First-principles data

MgCd6Se6Te [R3m], neutral Cd vacancy (site 4 of 6), 42-atom cell, from the pure elements by DFT-r2SCAN -> defect formation energy 3.95 eV